Calculated properties

compound  symmetry  case  method  remark  result
sixfold-coordinated site on GaF₃(01-12)  -  reaction Ga(CH3)* + F* + CH4(g) → Ga(CH3)2* + HF(g) at a top Ga atom (originally bonded to 6 F), 2.01 nm² cell  HSE06-D3(BJ)//r2SCAN+rVV10  not checked against measurements; a state may be metastable  ΔE_rxn for the ligand-uptake step 1.64 eV
amorphous Ta2O5  -  reaction Ta-O + H2 → Ta-H + H-O of one molecule with one Ta-O bond, at one 2.02 Å bond picked as typical, with the attacked Ta bonded to 6 O, and the leaving O to 2 Ta at an angle of 167° to the bond  PBE0-D3(BJ) on r2SCAN+rVV10 geometries  barely checked against measurements; a learned potential made the glass; probably about 0.2 eV too low, to judge by coupled cluster on molecules; the search is unsure in glasses with a metal; reducing the cations instead may be far more favourable; the attacked bond doesn't fully break; a higher saddle may lie on the way  relative TS energy ΔETS (w.r.t. the gas-phase reactant and guest-free glass) 2.26 eV; energy barrier relative to the most stable pre-reaction complex at the bond 2.33 eV
CBr(g) + e⁻ → C(g) + Br⁻(g)  -  -  PBE0-D3(BJ)//ωB97X-D3(BJ)  not checked against measurements  minimum energy thermochemically required for the reaction at 0 K 0.30 eV
Ru(0001) (clean surface)  -  C atom (bonded to N and 2 C) of intact adsorbed aniline, coverage 0.99 per nm²  PBEsol ΔSCF on r2SCAN+rVV10 geometries  not checked against measurements  core-level C 1s binding-energy shift (relative to C bonded to N and 2 C in gaseous aniline, after adding the adsorbate-free surface's work function) -0.25 eV
the gas-phase dissociative ionization e⁻ + FSO3H → SO2F⁺ + OH + 2 e⁻  -  parent molecule: fluorosulfonic acid  B2GP-PLYP-D3(BJ)//ωB97X-D3(BJ)  not checked against measurements  minimum energy thermochemically required for the reaction at 0 K 14.42 eV
delta-MoN  P6₃mc  -  rev-vdW-DF2  not checked against measurements  enthalpy of formation at 298 K from solid Mo and N₂ gas at 1 bar (harmonic approximation) -0.573 eV per atom
amorphous indium gallium zinc oxide (In:Ga:Zn = 2:1:3 in atomic ratio) with interstitial hydrogen  -  mean over sites  HISS  a learned potential made the glass; not checked against measurements; in r2SCAN it would probably ionise first at some sites  Ea,min of a single metal-to-metal H hop, q = -1 0.87 eV
B₂La₅N₆  C2/m  r2SCAN structure, axes b < c < a  r2SCAN + Boltzmann transport with a constant relaxation time  this method missed its lab check on Hall coefficients for a constant mean free path; so anisotropic that a polycrystal's value can lie far from the mean  low-field ordinary Hall constant at 295 K, averaged over field directions (positive if hole-like) -23.2 ×10⁻¹⁰ m³/C
MoI₄(g) + 2 HCHO(g) → Mo(s) + 2 CO(g) + 4 HI(g)  -  -  ωB97M(2) with measured sublimation enthalpies  the same calculation in ωB97M-V missed its lab check  change in enthalpy on reaction, ΔH, at 298 K 0.37 eV
bare Cu(111) slab  -  RuO4 adsorbed on a full inhibitor layer of methanethiol (bound by MeSH → CH3S* + ½ H2; 6.1 per nm²), 1.48 nm² cell, gas at 10 Pa  transition-state theory on rev-vdW-DF2//r2SCAN+rVV10  not checked against measurements; the adsorbed precursor is ionized, so this holds only at about one per cell; with estimated vibrations  log10 θ_mol,eq (fractional, non-reactive) at 250 °C -4.5
the reaction CoH(PF3)4* → Co(PF3)4* + H* on Co/Si-terminated CoSi(100)  -  -  RPBE//rev-vdW-DF2  no saddle was found on the path  Ea,app along the proposed path (gas-phase reactant as reference) 0.86 eV
monoclinic (P21/c) HfO2 with Ga on 12.5% of the cation sites and Ta on 12.5% of the cation sites  -  stress-free, one quasi-random Hf24Ga4Ta4O64 cell  PBEsol  -  mean static dielectric constant at fixed strain 20.0; smallest principal component of the clamped static dielectric tensor 16.8; intermediate principal static κ at fixed strain 20.7; highest principal component of the static clamped-strain permittivity 22.6